| Compound | Case | Functional | Remark | Result |
|---|---|---|---|---|
| gas-phase dissociative ionization e⁻ + SiMe(OH)2 → SiMe(OH) + OH⁺ + 2 e⁻ | - | r2SCAN-D4//ωB97X-D3(BJ) | not checked against measurements | thermodynamic threshold energy at 0 K 17.10 eV |
| O-site N dopant in low-density a-InGaZnO$_4$ (5.24 g/cc) | 3-fold O site, pre-defect distances 1.86/1.89 Å to Zn and 2.05 Å to In | HISS | a learned potential made the glass; not checked against measurements, and a related check on crystals missed; one site in one model | charge-state transition level (1+/1−) under the CBM 1.30 eV; charge-state transition level (1+/1−) referenced to the VBM 2.17 eV |
| W(110), with half a layer of O in threefold hollows (2×1) | reaction HfCl4 → HfCl3* + Cl*, 1.13 nm² cell, gas at 10 Pa | transition-state theory on rev-vdW-DF2//r2SCAN+rVV10 | this method missed its lab check on sticking probabilities; no saddle was found; the product can fall back, so it assumes a further step that takes 1 s | log10(net TOF / s⁻¹) at 150 °C, without competing reactions 4.2; log10(net TOF / s⁻¹) at 250 °C, without competing reactions 3.7; log10(net TOF / s⁻¹) at 350 °C, without competing reactions 1.2; log10(net TOF / s⁻¹) at 450 °C, without competing reactions -0.8 |
| diamond (carbon) | O$_{\mathrm{C}}$, charge state 0, 2 unpaired spins, defect concentration 1e20 cm⁻³, at 300 K in the relaxation time approximation | HSE06 (partly with r2SCAN force constants) + T-matrix and Boltzmann transport | the same calculation in r2SCAN missed its lab check; leaves out scattering by the defect's spin or reorientation; from a small supercell, whose images affect the defect strongly | phonon frequency at 50% thermal conductivity accumulation 5.7 THz; phonon mean free path Λ corresponding to a normalized cumulative thermal conductivity of 50% 1900 nm |